First-principles data

compound; space group; theory; result; lab value
BiCoO(AsO4); P-1; r2SCAN+U, with HSE06's ε∞; static ε_r 13.2; -
NiAs-type beryllium telluride; -; r2SCAN+rVV10; "crystallographic density D_x 5.91 g cm⁻³; energy relative to competing phases 541 meV atom⁻¹; E_coh per atom 3.12 eV/atom; electronic density of states at the Fermi level N(E_F) 0.12 per eV per atom"; "BeTe (F-43m): cohesive energy = 661 kJ/mol (heats of formation); BeTe (zincblende, F-43m): density = 5.1 g/cm³"
Sc2SnO2; I4/mmm; r2SCAN+rVV10; net spin moment 0.00 μB per atom; -
InAlTe3; Cc; DD-r2SCANH with spin-orbit coupling; calculated E_g 1.63 eV; -